{"compound": "HfO2", "space_group": "Pca21", "system": "F on O's site next to interstitial H, in its lowest form at each charge", "method": "HSE06 hybrid DFT", "remark": "not checked against measurements", "relaxation volume ΔV_rel of the -2 charge state, Fermi energy at the valence band edge [Å^3]": 7.2, "charge-state -2 relaxation volume, Fermi level pinned to the conduction band edge [Å^3]": 4.4, "slope of defect formation energy vs. (001) biaxial tensile strain, charge state -2, Fermi level at VBM [meV/%]": -49, "dE^f/dε under [100] uniaxial tension, charge state -2, E_F = E_V [meV/%]": 30}